* ordinary bond between two Si atoms near the boundary between SiO2 and Si0.5Ge0.5(001) epitaxially strained to Si, 1.6 Å into the Si0.5Ge0.5 from interface 1, at a site bonded to 1 Ge + 1 O + 2 Si: HSE06 (remark: one site in one model; one charge is only metastable; this method missed its lab check) E(+1/0) − E_V, with E_V of Si0.5Ge0.5 -1.39 eV, trap depth below the Si0.5Ge0.5 conduction band edge, +1/0 transition 2.12 eV, thermodynamic charge-state transition energy (+1/0) measured from the valence band top of amorphous SiO2 2.60 eV, trap depth below the conduction band of amorphous SiO2, +1/0 transition 4.87 eV